First-principles data

Sn2PdNiMg in P3m1, trigonal was studied in r²SCAN, where its total magnetic moment per atom equals 0.0 Bohr magnetons per atom.

Within the Bethe-Salpeter equation (on r2SCAN's bands), TlRbCl2 in P4/mmm, tetragonal is found to have a Bethe-Salpeter binding energy Eb of the first singlet exciton of 0.400 eV, an energy offset ΔE of the lowest optically bright exciton from the lowest singlet state of 0.000 meV and an exciton singlet–triplet splitting of 426.0 meV.

Sn2NBr in C2/c, monoclinic was studied in optB86b-vdW, where its cell volume per atom equals 24 Å^3/atom.

Within r²SCAN, CuBa in P6_3/mmc, hexagonal is found to have a heat of formation of 0.0 eV per atom.